First-principles data

tetragonal Al₂S₃ was studied in r²SCAN, where its electronic permittivity by r2SCAN equals 5.51.